First-principles data

Within r2SCAN+rVV10, AgB2PO6 in C2/c is found to have a gap slope with pressure of 97.1 meV/GPa, a calculated gap slope with log volume of -3.74 eV, a calculated least direct gap slope with log volume of -3.46 eV and a hydrostatic bulk modulus of 38.5 GPa.
ScNi2Cu3 in #191 was studied in r2SCAN meta-GGA, where its interband ε2 (0.5 eV) equals 138, its interband ε2 (0.75 eV) equals 46, its interband ε2 (1 eV) equals 28, its interband ε2 (1.25 eV) equals 25, its interband ε2 (1.5 eV) equals 20 and its interband ε2 (2 eV) equals 18.
Sc3C2 in R-3m was studied in r2SCAN+rVV10, where its nearest neighbours (Sc–C) equals 2.19 Å.
Within r2SCAN meta-GGA, FrTa(PO4)2 in #12 is found to have an electrons per atom (filled shells, Ta 5d) of 2.3, a band centre from the valence band top (filled shells, Ta 5d) of -4.86 eV, an electrons per atom (filled shells, P 3p) of 1.1, a band centre from the valence band top (filled shells, P 3p) of -5.01 eV, an electrons per atom (filled shells, O 2p) of 5.0 and a band centre from the valence band top (filled shells, O 2p) of -2.82 eV.